Computed values

Q: What does SOGGA give for Pd3MoSe5 (R3)?
A: The density of states within about 0.2 eV of the Fermi energy is 0.510 states/eV per atom.

Task: estimate the HSE06 result for tetragonal MoNiGa (I4mm) (at the lattice parameters of TaNiGa).
Answer: density of states within about 0.2 eV of the Fermi energy 0.441 states/eV per atom and mean carrier speed at the Fermi energy 5.400 10⁵ m/s

Task: estimate the r2SCAN result for hexagonal PtMoTe₄ (P6̄m2).
Answer: density of states within about 0.2 eV of the Fermi energy 0.438 states/eV per atom

Task: estimate the HSE06 result for tetragonal Al₄ZnGa (P4/mmm) (remark: doubtful).
Answer: density of states within about 0.2 eV of the Fermi energy 0.376 states/eV per atom

Task: estimate the r2SCAN result for orthorhombic Pd₃Ag (Cmmm).
Answer: density of states within about 0.2 eV of the Fermi energy 1.060 states/eV per atom, mean carrier speed at the Fermi energy 3.475 10⁵ m/s, direction-averaged Drude plasma frequency 6.242 eV and ⟨ρλ⟩ (orientational average) 6.817 10⁻¹⁶ Ω m²

Q: What does r2SCAN give for tetragonal ScZrP (P4/nmm)?
A: The density of states within about 0.2 eV of the Fermi energy is 0.851 states/eV per atom, the direction-averaged Drude plasma frequency is 3.566 eV, the basal-plane Drude plasma energy ħω_p is 4.049 eV, the Drude ħω_p (c-axis component) is 2.314 eV, the ⟨ρλ⟩ (orientational average) is 12.75 10⁻¹⁶ Ω m² and the ρ0λ within the basal plane is 10.07 10⁻¹⁶ Ω m².

Q: What does r2SCAN+SOC give for NiCuIn4 (P4/mmm) (at 6 GPa)?
A: The density of states within about 0.2 eV of the Fermi energy is 0.320 states/eV per atom.

Task: estimate the r2SCAN result for rhombohedral V₆Mo (R3̄).
Answer: density of states within about 0.2 eV of the Fermi energy 1.382 states/eV per atom

Task: estimate the HSEsol result for orthorhombic NiAg₅ (Cmmm).
Answer: density of states within about 0.2 eV of the Fermi energy 0.285 states/eV per atom

Task: estimate the HSE06 result for TiGe (P4/mmm).
Answer: density of states within about 0.2 eV of the Fermi energy 0.398 states/eV per atom and mean carrier speed at the Fermi energy 4.938 10⁵ m/s

Task: estimate the TM result for MgPt2Zn2Ga2 (R-3m).
Answer: density of states within about 0.2 eV of the Fermi energy 0.233 states/eV per atom

Task: estimate the r2SCAN result for hexagonal Ta₂Nb₃N₅ (P6̄m2).
Answer: density of states within about 0.2 eV of the Fermi energy 0.047 states/eV per atom